DFT results

Task: estimate the HSE06 result for Pd5Cu [P4/mmm, #123].
Answer: density of electronic states g(E) within roughly 0.2 eV on either side of the Fermi level 0.942 states/eV per atom

Q: What does r2SCAN+SOC give for Pt2Zn2Sn [P-3m1, #164]?
A: The density of electronic states g(E) within roughly 0.2 eV on either side of the Fermi level is 0.371 states/eV per atom.

Q: What does BEEF-vdW give for L12 TiRh3 (-3% [111] uniaxial strain)?
A: The density of electronic states g(E) within roughly 0.2 eV on either side of the Fermi level is 0.952 states/eV per atom, the mean Fermi speed is 3.959 10⁵ m/s, the E(ε) − E(0) is 17.38 meV atom⁻¹ and the uniaxial tensile stress (negative in compression) is -12.69 GPa.

Q: What does r2SCAN give for PtCuAl4 [R-3m, #166]?
A: The density of electronic states g(E) within roughly 0.2 eV on either side of the Fermi level is 0.331 states/eV per atom, the ħω_p (directional average) is 7.477 eV, the intraband plasma frequency ωp (E ∥ ab) is 7.672 eV, the unscreened plasma frequency along c is 7.070 eV, the ρ0λ averaged over transport directions is 9.251 10⁻¹⁶ Ω m² and the basal-plane ρλ is 8.774 10⁻¹⁶ Ω m².

Q: What does AM05 give for Zr2V3Mn [R-3m, #166]?
A: The density of electronic states g(E) within roughly 0.2 eV on either side of the Fermi level is 1.196 states/eV per atom.

Task: estimate the HSE06 result for Zr6GaZn [P-6m2].
Answer: density of electronic states g(E) within roughly 0.2 eV on either side of the Fermi level 0.910 states/eV per atom

Task: estimate the r2SCAN+D3(BJ)-ATM result for TiRuAl2 [Fm-3m] (on the lattice of TiAgAl2).
Answer: density of electronic states g(E) within roughly 0.2 eV on either side of the Fermi level 1.070 states/eV per atom, mean Fermi speed 2.501 10⁵ m/s, spin polarisation of the electronic states near the Fermi level 75.20 % and maximum site-projected spin moment 0.645 μ_B

Task: estimate the PBEsol result for CaZr2Pt2 [I4/mmm, #139].
Answer: density of electronic states g(E) within roughly 0.2 eV on either side of the Fermi level 0.513 states/eV per atom, shear modulus (VRH average) 36.76 GPa, Hill-averaged Young's modulus 99.77 GPa, single-crystal elastic constant C11 182.8 GPa, single-crystal elastic constant C12 77.04 GPa and single-crystal elastic constant C13 95.18 GPa

Q: What does HSE06 give for Zr2VN3 [Immm, #71]?
A: The density of electronic states g(E) within roughly 0.2 eV on either side of the Fermi level is 0.150 states/eV per atom, the spin polarisation of the electronic states near the Fermi level is -29.32 % and the maximum site-projected spin moment is 2.112 μ_B.

Task: estimate the HSE06 result for Hf4AlSiC2 [P-6m2, #187].
Answer: density of electronic states g(E) within roughly 0.2 eV on either side of the Fermi level 0.307 states/eV per atom

Task: estimate the PBEsol result for VRuPt2 [P4/mmm, #123] (lattice fixed to that of VFePt2).
Answer: density of electronic states g(E) within roughly 0.2 eV on either side of the Fermi level 1.048 states/eV per atom and mean Fermi speed 3.040 10⁵ m/s

Q: What does HSEsol give for NbC [Cmcm, #63] (lattice fixed to that of NbB)?
A: The density of electronic states g(E) within roughly 0.2 eV on either side of the Fermi level is 0.432 states/eV per atom and the mean Fermi speed is 6.953 10⁵ m/s.

Task: estimate the WC result for YNi2In [R-3m, #166].
Answer: density of electronic states g(E) within roughly 0.2 eV on either side of the Fermi level 0.632 states/eV per atom and mean Fermi speed 4.825 10⁵ m/s

Q: What does PBEsol give for Zr2TiVN4 [I4/mmm, #139] (lattice fixed to that of Zr2TiNbN4)?
A: The density of electronic states g(E) within roughly 0.2 eV on either side of the Fermi level is 0.574 states/eV per atom, the spin polarisation of the electronic states near the Fermi level is 31.45 % and the maximum site-projected spin moment is 1.289 μ_B.

Q: What does r2SCAN give for FePdNi4 [F-43m, #216]?
A: The density of electronic states g(E) within roughly 0.2 eV on either side of the Fermi level is 0.982 states/eV per atom, the spin polarisation of the electronic states near the Fermi level is -70.78 %, the shear modulus (VRH average) is 88.53 GPa, the Hill-averaged Young's modulus is 230.9 GPa, the single-crystal elastic constant C11 is 298.4 GPa and the single-crystal elastic constant C12 is 145.2 GPa.

Task: estimate the OFR2 result for Y3As2Bi [P-3m1, #164] (under biaxial strain of +1.6% in the (0001) plane).
Answer: density of electronic states g(E) within roughly 0.2 eV on either side of the Fermi level 0.164 states/eV per atom, E(ε) − E(0) 4.617 meV atom⁻¹ and direction-averaged in-plane stress σip (positive for tension) 1.947 GPa

Q: What does LAK give for NbO [Pm-3m, #221] (+0.5% [111] uniaxial strain)?
A: The density of electronic states g(E) within roughly 0.2 eV on either side of the Fermi level is 0.332 states/eV per atom, the E(ε) − E(0) is 0.246 meV atom⁻¹ and the uniaxial tensile stress (negative in compression) is 1.443 GPa.

Q: What does HISS+SOC give for La3CoSn [Pm-3m, #221] (under biaxial strain of -1.6% in the (111) plane)?
A: The density of electronic states g(E) within roughly 0.2 eV on either side of the Fermi level is 0.571 states/eV per atom, the E(ε) − E(0) is 5.658 meV atom⁻¹ and the direction-averaged in-plane stress σip (positive for tension) is -1.976 GPa.

Q: What does optB88-vdW give for Na2MnSnSTe3 [Cm, #8]?
A: The density of electronic states g(E) within roughly 0.2 eV on either side of the Fermi level is 0.233 states/eV per atom, the spin polarisation of the electronic states near the Fermi level is -6.12 % and the maximum site-projected spin moment is 3.812 μ_B.

Task: estimate the SCAN result for CrRh3 [Pm-3m, #221].
Answer: density of electronic states g(E) within roughly 0.2 eV on either side of the Fermi level 0.980 states/eV per atom, mean Fermi speed 4.818 10⁵ m/s, spin polarisation of the electronic states near the Fermi level 23.55 % and maximum site-projected spin moment 2.847 μ_B

Q: What does HSE12s give for NiPd2In3 [P-3m1] (on the lattice of Pd2PtIn3)?
A: The density of electronic states g(E) within roughly 0.2 eV on either side of the Fermi level is 0.259 states/eV per atom.

Task: estimate the PBEsol result for NbCrCo [Imma] (at 12 GPa).
Answer: density of electronic states g(E) within roughly 0.2 eV on either side of the Fermi level 1.292 states/eV per atom

Task: estimate the HSE06 result for C40 VSi2 [P6222].
Answer: density of electronic states g(E) within roughly 0.2 eV on either side of the Fermi level 0.360 states/eV per atom

Task: estimate the r2SCAN-L result for BaMgIn3 [I-4m2, #119] (biaxially strained by +1% in the (001) plane, cell otherwise fixed).
Answer: density of electronic states g(E) within roughly 0.2 eV on either side of the Fermi level 0.345 states/eV per atom and direction-averaged in-plane stress σip (positive for tension) 0.828 GPa